Computed values

CdGa4P4S in R3m, wavelength: 589
functional: HSE06 with independent particles
α_HSE06(589 nm): 0 per μm
electronic contribution to the relative permittivity from HSE06 bands at the independent-particle level: 7.65

Al2 Ge1 N4 Zn1 in I-42m, no. 121, wavelength: 589
functional: HSE06 with independent particles
α_HSE06(589 nm): 0 per μm
electronic contribution to the relative permittivity from HSE06 bands at the independent-particle level: 4.38
HSE06 Abbe number: 34.5